PBEsol on HSE06 geometries predicts that a complex of Ca at the Hf position and Si at the Hf position (Ca_Hf–Si_Hf) in monoclinic HfO2 (charge -1, spin 1/2, about C1 symmetry, nucleus: O with 1 O at 2.10 Å and 3 Hf at 2.10 to 2.15 Å, 2.1 Å from the atom with the most spin) (remark: this charge is never the stable one) has an isotropic hyperfine interaction with the oxygen-17 nucleus of -55.4 MHz, a uniaxial hyperfine constant b of the oxygen-17 nucleus (A∥ = a + 2b) of -70.0 MHz, a ¹⁷O C_Q of -5.65 MHz and a spin density integrated over the atom's Voronoi cell of 0.438 electrons.